Computed values

We ran B3LYP-D4/C-PCM on the second transition state in the aqueous cleavage of the Si-N bond of Si(NHSiH3)2(OH)-NHSiH3 (a cluster model of silicon nitride) by F⁻ with NH4⁺ (3 further explicit waters, etchant at 1 mol/L, its parts already together, associative path; at this point: H transfer) and found that its internuclear distance of the scissile Si–N bond to the leaving group is 1.828 Å and its abs(ν_imag) is 988 cm-1.